Simulation summary

1. perovskite LaNiO<sub>3</sub> (#167): PBEsol+SOC density of states within about 0.2 eV of the Fermi level 0.391 states/eV per atom
2. K3Bi3Te2SSe3 (Cm): r²SCAN volume 32.2 Å³/atom
3. MgBe<sub>2</sub>SeS<sub>2</sub> (#9): TPSSh (remark: doubtful: it includes the strain energy of another functional's geometry) energy of mixing from MgBe2Se3 and MgBe2S3 in the Cc structure 3.783 meV/atom
4. WMoIrNi (Pmmm): LDA formation energy -0.15 eV/atom